Simulation summary

Formula, Symmetry, Method, Remark, ΔrE for release of Sb(s) [eV per Sb atom]
GaGe₂Sb, "I-42d, No. 122", r2SCAN+rVV10, the crystal is unstable, -0.03
half-Heusler TiCoSb, "F-43m, No. 216", r2SCAN meta-GGA, -, 1.16